Calculated properties

formula; symmetry; case; method; calculated lowest direct bandgap [eV]; experiment
KI; Pm-3m; +1.6% biaxial strain in the (110) plane; HSE06@PBE; 4.617; unstrained KI (Fm-3m): band gap = 6.34 eV
tetragonal PbTiO3; P4mm; +3.6% biaxial strain in the (100) plane, other dimensions held; HSE06; 3.770; -